First-principles data

At the r2SCAN level, W4Ta5B2 [Cmmm] shows a modulus of elasticity in shear of 115 GPa and a Young's modulus of 303 GPa.
According to r2SCAN, Y2Si7O2 [R-3m] has a calculated band gap of 0.67 eV.